{"compound": "NaLiTaNbO6", "space_group": "C2", "system": "-1.5% uniaxial strain along [001]", "method": "r²SCAN+rVV10", "computed band gap [eV]": 4.22}
{"compound": "In3Ga5As8 (indium gallium arsenide)", "space_group": "No. 156", "method": "DFT-PBE", "computed band gap [eV]": 0.00}